Simulation summary

gaseous OsS, name: osmium monosulfide by PBE0-D3(BJ)//ωB97X-D3(BJ) (remark: the triplet is spin-contaminated, so the true gap may differ much) → triplet energy relative to the quintet (without ZPE) 0.41 eV
gaseous MoMe3⁻, quintet, anion of: trimethylmolybdenum by r2SCAN-D4//ωB97X-D3(BJ) (remark: the triplet is spin-contaminated, so the true gap may differ much; a ground state's spin is unsure) → triplet energy relative to the quintet (without ZPE) -0.08 eV
gaseous WCl2, name: tungsten dichloride by ωB97M-V//ωB97X-D3(BJ) (remark: a ground state's spin is unsure) → triplet energy relative to the quintet (without ZPE) 0.04 eV
gaseous WH3⁻, quintet, anion of: tungsten trihydride by r2SCAN-D4//ωB97X-D3(BJ) → triplet energy relative to the quintet (without ZPE) 0.55 eV
gaseous RuCl2(OH)⁻, quintet, anion of: dichloro(hydroxo)ruthenium by ωB97M-V//ωB97X-D3(BJ) → triplet energy relative to the quintet (without ZPE) 0.20 eV
gaseous V(NMe2)2⁻, quintet, anion of: bis(dimethylamido)vanadium by ωB97M-V//ωB97X-D3(BJ) (remark: the triplet is spin-contaminated, so the true gap may differ much; a ground state's spin is unsure) → triplet energy relative to the quintet (without ZPE) 0.01 eV
gaseous MoF(OH), name: fluoro(hydroxo)molybdenum by PBE0-D3(BJ)//ωB97X-D3(BJ) → triplet energy relative to the quintet (without ZPE) 0.75 eV
gaseous NiO2, name: nickel dioxide by B2GP-PLYP-D3(BJ)//ωB97X-D3(BJ) (remark: the triplet is spin-contaminated, so the true gap may differ much; a ground state's spin is unsure) → triplet energy relative to the quintet (without ZPE) 0.12 eV
gaseous MnCp(OH)⁺, quintet, cation of: (cyclopentadienyl)(hydroxo)manganese by B2GP-PLYP-D3(BJ)//ωB97X-D3(BJ) (remark: spin-contaminated) → triplet energy relative to the quintet (without ZPE) 0.42 eV
gaseous CoO⁻, quintet, anion of: cobalt monoxide by PBE0-D3(BJ)//ωB97X-D3(BJ) (remark: the triplet is spin-contaminated, so the true gap may differ much; a ground state's spin is unsure) → triplet energy relative to the quintet (without ZPE) 0.21 eV
gaseous RuHCl, name: chlorohydridoruthenium by r2SCAN-D4//ωB97X-D3(BJ) (remark: a ground state's spin is unsure) → triplet energy relative to the quintet (without ZPE) 0.09 eV
gaseous W(OMe)⁺, quintet, cation of: methoxotungsten by r2SCAN-D4//ωB97X-D3(BJ) → triplet energy relative to the quintet (without ZPE) 0.93 eV
gaseous MoCl2(OMe)⁻, quintet, anion of: dichloro(methoxo)molybdenum by B2GP-PLYP-D3(BJ)//ωB97X-D3(BJ) → triplet energy relative to the quintet (without ZPE) 0.45 eV
gaseous W(CO)(N2), name: carbonyl(dinitrogen)tungsten by B2GP-PLYP-D3(BJ)//ωB97X-D3(BJ) (remark: a ground state's spin is unsure) → triplet energy relative to the quintet (without ZPE) -0.25 eV
gaseous RuF⁻, quintet, anion of: ruthenium monofluoride by ωB97M-V//ωB97X-D3(BJ) (remark: the triplet is spin-contaminated, so the true gap may differ much) → triplet energy relative to the quintet (without ZPE) 0.25 eV
gaseous ReBr3, name: rhenium tribromide by PBE0-D3(BJ)//ωB97X-D3(BJ) → triplet energy relative to the quintet (without ZPE) 0.45 eV